DFT results

amorphous InGaZnO4 quenched at 270 K/ps, Ga atom (bonded to 4 O; to 5 O without the defect; 2.14 Å from the defect) at an O vacancy (charge 0; the missing O was bonded to 1 In and 2 Ga; nearest metals Ga at 1.7 Å, In at 2.0 Å, Ga at 2.1 Å, Ga at 3.0 Å and Zn at 3.3 Å) by HSE06 on r2SCAN geometries (remark: such values missed their lab check; a learned potential made the glass) => quadrupole coupling C_Q of ⁷¹Ga 38.5 MHz